First-principles data

We ran r2SCAN on GePb2Si2C4Sn [P1] and found that its average distance d_avg from Pb to the 3 nearest atoms is 2.329 angstrom.